crystal, case, theory, remark, result
Ti(cyclo[CCHCHCHCHCH]) adsorbed on Si-terminated TiSi(210) (axes b < c < a), -, RPBE//rev-vdW-DF2, the same calculation in rev-vdW-DF2 missed its lab check, "formation energy (reference species: Ti(s), CH4(g), H2(g)) 7.21 eV"
CCHC(CC)CHCHCC on the (0001) surface of ruthenium, -, RPBE//rev-vdW-DF2, the same calculation in rev-vdW-DF2 missed its lab check, reaction energy of formation from gaseous CH4 and gaseous H2 13.08 eV
N(CH3)2 on the mixed hafnium/nitrogen-terminated HfN (100) surface, -, rev-vdW-DF2, this method missed its lab check; the program warned about an electronic state, formation energy w.r.t. CH4(g) + NH3(g) + H2(g) 0.61 eV
Si(ads) on Mo(110) predosed with Si to 14.3 atoms per nm², simulation cell of 1.12 nm² in the surface plane, r2SCAN+rVV10//rev-vdW-DF2, "the same calculation in rev-vdW-DF2 missed its lab check on clean surfaces; the surface itself rearranges; the layer rearranges into a higher form than its reference, and a lower one may exist", reaction energy of formation from gaseous SiH4 and gaseous H2 -0.24 eV; change in E_ads with respect to the pristine surface (positive = less strongly bound) 0.96 eV
CH3N adsorbed on the Mo/N-terminated (001) surface of β-Mo2N, -, optB88-vdW//rev-vdW-DF2, the same calculation in rev-vdW-DF2 missed its lab check, formation energy w.r.t. CH4(g) + NH3(g) + H2(g) -0.01 eV
AlH(N(CH3)2) adsorbed on Al-terminated Al3Ta(110), -, r2SCAN+rVV10//rev-vdW-DF2, the same calculation in rev-vdW-DF2 missed its lab check, "formation energy (reference phases: Al(s), CH4(g), NH3(g), H2(g)) 0.69 eV"
SiCl2CH3* on Si-terminated IrSi(011) (setting with b < a < c), -, rev-vdW-DF2, this method missed its lab check, "formation energy relative to CH4(g), SiH4(g), HCl(g) and H2(g) -3.08 eV"
Rh adatom on the (210) surface of fcc Rh, "in a larger supercell of 180 lattice sites, no surface reconstruction", RPBE, not checked against measurements; this ideal face wouldn't be stable in equilibrium, "formation energy, with the bulk as the reference state -0.04 eV"
atomic H adsorbed on Al-terminated θ-CuAl2(001) precovered with 10.9 O per nm², 1.46 nm² cell, rev-vdW-DF2, this method missed its lab check on clean surfaces; the surface itself rearranges; the layer has a lower arrangement that the search missed; may include a further rebuilding of the surface, formation energy relative to H2(g) -0.31 eV; change in E_ads with respect to the pristine surface (positive = less strongly bound) -0.21 eV
H2 as a molecular interstitial in a low-density model of amorphous InGaZnO4 at 4.75 g/cm³, "mean of sites neighboring voids, εF at the CBM, chemical potential set by H2 gas", HSE06, a learned potential made the glass; not checked against measurements, formation energy of the 0 charge state without dissociation of H2 -0.09 eV
AlH* on Al-terminated Al3Ti(110), -, RPBE//rev-vdW-DF2, the same calculation in rev-vdW-DF2 missed its lab check, formation energy relative to Al(s) and H2(g) -0.05 eV
interstitial O in amorphous In-Ga-O with an In/Ga atomic ratio of 1/1, "at a site where it rests at charge 0 as a peroxide ion, with O bonded to Ga at 1.95 Å, and O bonded to Ga at 1.92 Å, Ga at 1.96 Å, Fermi level at the conduction band minimum, against ½O2", HSE06, "a learned potential made the glass; not checked against measurements, and a related check on crystals missed; one site in one model", "defect formation energy, q = 0 0.96 eV; defect formation energy, q = -2 -0.95 eV"
incoming H atom adsorbed on Ir(111) with 23.6 B per nm² already on the surface, simulation cell of 1.61 nm² in the surface plane, r2SCAN+rVV10//rev-vdW-DF2, the same calculation in rev-vdW-DF2 missed its lab check on clean surfaces; the search may have missed a lower arrangement of the layer, formation energy relative to H2(g) -0.89 eV
N_O in amorphous In-Ga oxide (In:Ga = 3:1), "O site with original O–In bond lengths of 2.15, 2.16, 2.17 and 2.21 Å, EF at the CBM, referenced to ½N2 and ½O2", DD-PBE0, "a learned potential made the glass; not checked against measurements, and a related check on crystals missed; one site in one model", "defect formation energy, q = -1 3.55 eV"
interstitial H2 molecule in a-InZnO with In:Zn = 1:5, "mean of sites neighboring voids, εF at the CBM, chemical potential set by H2 gas", HSE06, a learned potential made the glass; not checked against measurements, formation energy of the 0 charge state without dissociation of H2 0.54 eV
"SiI/ScSi(010) (Sc/Si-terminated, axis convention c < a < b)", -, optB88-vdW//rev-vdW-DF2, "the same calculation in rev-vdW-DF2 missed its lab check; the program warned about an electronic state; some starts fell apart, so it may be short-lived", formation energy w.r.t. SiH4(g) + HI(g) + H2(g) -2.36 eV
N_O in amorphous In-Ga-Zn-O (In:Ga:Zn = 2:1:2), "O site with d(O–Zn) = 2.01 Å and d(O–In) = 2.08, 2.19, 2.24 Å in the defect-free cell, εF at CBM, μ = ½E(N2) and ½E(O2)", DD-PBE0, "a learned potential made the glass; not checked against measurements, and a related check on crystals missed; one site in one model", "defect formation energy, q = +1 5.45 eV; defect formation energy, q = -1 3.40 eV"
CH2NC on the (110) surface of tungsten, -, r2SCAN+rVV10//rev-vdW-DF2, the same calculation in rev-vdW-DF2 missed its lab check, formation energy w.r.t. CH4(g) + NH3(g) + H2(g) 1.89 eV
interstitial F in amorphous In2O3, "at a site where it rests at charge -1 as a fluoride ion, with F bonded to In at 2.11 Å, In at 2.28 Å, Fermi level at the conduction band minimum, against ½F2", HSE06 (relaxed in HSE06), a learned potential made the glass; not checked against measurements; one site in one model, "defect formation energy, q = -1 -2.32 eV"
CH2CN adsorbed on Co(0001), -, optB88-vdW//rev-vdW-DF2, the same calculation in rev-vdW-DF2 missed its lab check, formation energy w.r.t. CH4(g) + NH3(g) + H2(g) 2.60 eV
AlH3F* on Al-terminated RuAl(100), -, r2SCAN+rVV10//rev-vdW-DF2, the same calculation in rev-vdW-DF2 missed its lab check, "formation energy (reference species: Al(s), HF(g), H2(g)) -3.89 eV"
SiCl2OC(CH3)(CHC(CH3)(O)) adsorbed on Si-terminated MnP-type RhSi(011) (axes b < a < c), -, r2SCAN+rVV10//rev-vdW-DF2, "the same calculation in rev-vdW-DF2 missed its lab check; some starts fell apart, so it may be short-lived", "ΔEf (references: CH4(g), H2O(g), SiH4(g), HCl(g), H2(g)) 0.72 eV"
silicon monovacancy near the interface of SiO2 with the (110) face of silicon, "in Si, d = 2.9 Å from interface 1, site CN = 4 (Si), EF − EV(Si) = 0, referenced to Si", HISS, one site in one model; not checked against measurements, formation energy (q = 0) 4.18 eV; formation energy (q = -1) 5.13 eV
Ti(CH3CH(CH3)O)3(NH3) adsorbed on N/Ti-terminated TiN(100), -, r2SCAN+rVV10//rev-vdW-DF2, the same calculation in rev-vdW-DF2 missed its lab check, "formation energy E_f with respect to solid titanium and gaseous CH4, H2O, NH3 and H2 -0.08 eV"
CN on Si-terminated CoSi2(111) with 16.1 preadsorbed Si atoms per nm², simulation cell of 1.12 nm² in the surface plane, r2SCAN+rVV10//rev-vdW-DF2, the same calculation in rev-vdW-DF2 missed its lab check on clean surfaces, formation energy w.r.t. CH4(g) + NH3(g) + H2(g) 2.83 eV; change in E_ads with respect to the pristine surface (positive = less strongly bound) 0.14 eV
F_i in a-In-Ga-Zn-O (In:Ga:Zn = 3:1:1), "site occupied as fluoride at defect charge -1, F shared by two In cations 2.11 and 2.30 Å away, electron chemical potential at the CBM, ½F2 reference state", r2SCAN, a learned potential made the glass; not checked against measurements; one site in one model, "defect formation energy, q = -1 -2.55 eV"
CH3CH2CH2 on the (111) surface of platinum, -, r2SCAN+rVV10//rev-vdW-DF2, the same calculation in rev-vdW-DF2 missed its lab check, reaction energy of formation from gaseous CH4 and gaseous H2 1.28 eV
a-ZrO2/a-Al2O3 interface with a nearby oxygen vacancy, "3.1 Å deep in a-Al2O3 from interface 2, bonded to 3 Al, for EF at the valence band edge of a-ZrO2 and O2 molecules as the reservoir", HSE06, one site in one model; not checked against measurements, formation energy (q = +1) 2.41 eV; formation energy (q = 0) 6.08 eV